First-principles data

formula, system, theory, remark, ΔE_ads for the molecularly adsorbed state (negative = stable) [eV]
"SiOCH, modeled as methylated amorphous SiO2 with 2.8 Si-CH3 and 1.4 OH per nm²", "acetone adsorbed, cell footprint 1.45 nm²", HSE06-D3(BJ)//r²SCAN+rVV10, not checked against measurements; one patch of a glass that a learned potential made; the slab may have a lower form, -0.86